Computed values

According to r²SCAN+rVV10, potassium indium antimonide (K6InSb3) in P1 has an atomic volume of 40 Å^3/atom. At the r²SCAN+U level, magnesium cobalt palladium oxide (MgCoPdO4) in Imma shows an atomic volume of 11 Å^3/atom. At the DFT-r2SCAN level, Mg2RhGeSi in C2/m shows an atomic volume of 17 Å^3/atom. At the DFT-r2SCAN level, copper zinc fluoride (CuZn2F8) in C2/m shows an atomic volume of 11 Å^3/atom. At the r²SCAN+rVV10 level, cesium erbium protactinium sulfide (Cs2Er2PaS6) in C2/m shows an atomic volume of 31 Å^3/atom. According to DFT-r2SCAN, MgCa2GeN in P4/mmm has an atomic volume of 20 Å^3/atom. At the DFT-r2SCAN level, intermetallic Ta2FePt6 in C2/m shows an atomic volume of 15 Å^3/atom. According to DFT-r2SCAN, intermetallic V5Ru4Ir in P4/mmm has an atomic volume of 14 Å^3/atom.